{"compound": "BaPdF4", "space_group": "I4/mcm", "method": "an NMR calculation (GIPAW in r2SCAN-L, calibrated on measured shifts)", "mean shift of ¹⁹F [ppm]": -353}